| crystal | case | method | remark | thermochemical threshold at 0 K [eV] |
|---|---|---|---|---|
| the gas-phase dissociative electron attachment e⁻ + ZrCl4(NCMe) → ZrCl3(NCMe) + Cl⁻ | NCMe: acetonitrile | B2GP-PLYP-D3(BJ)//ωB97X-D3(BJ) | not checked against measurements | 1.05 |
| gas-phase ion-pair formation e⁻ + VH(vinyl)3 → V(vinyl)3⁺ (rearranged) + H⁻ + e⁻ | - | ωB97M-V//ωB97X-D3(BJ) | not checked against measurements | 7.71 |
| gas-phase dissociative electron attachment e⁻ + BMe2(OPh) → BMe2 + OPh⁻ | - | B2GP-PLYP-D3(BJ)//ωB97X-D3(BJ) | not checked against measurements | 2.80 |
| gas-phase dissociative ionization e⁻ + Ga(OH)(Me-amd)2 → Ga(Me-amd)2 + OH⁺ + 2 e⁻ | Me-amd: N,N'-dimethylacetamidinato | ωB97M-V//ωB97X-D3(BJ) | not checked against measurements | 17.58 |
| gas-phase dissociative electron attachment e⁻ + ZnMePh → ZnPh⁻ + CH3 | - | CCSD(T)//ωB97X-D3(BJ) | not checked against measurements | 2.02 |
| gas-phase dissociative electron attachment e⁻ + Si(OMe)2(OiPr) → Si(OMe)2 + OiPr⁻ | - | CCSD(T)//ωB97X-D3(BJ) | not checked against measurements | 1.11 |
| gas-phase ion-pair formation e⁻ + GaCl2(SMe) → GaCl2⁻ + SMe⁺ (rearranged) + e⁻ | - | r²SCAN-D4//ωB97X-D3(BJ) | not checked against measurements | 8.20 |
| gas-phase ion-pair formation e⁻ + NbCl5(NHMe2) → NbCl5⁻ + HNMe2⁺ + e⁻ | - | PBE0-D3(BJ)//ωB97X-D3(BJ) | not checked against measurements | 6.05 |